Calculations on the F-Si pair (F_i–Si_Zr) in monoclinic ZrO2 with PBE0 (remark: Si_Zr–F_i can rearrange into a lower defect; F_i can rearrange into a lower defect) yield a binding energy (positive if they attract) (Si_Zr(0) + F_i(-1) → Si_Zr–F_i(-1)) of 0.88 eV.
Calculations on the N-F pair (N_O–F_O) in rutile GeO2 with hybrid DFT (HSE06) (remark: F_O–N_O(+4) may not be converged) yield a binding energy (positive if they attract) (F_O(+1) + N_O(+3) → F_O–N_O(+4)) of -0.48 eV.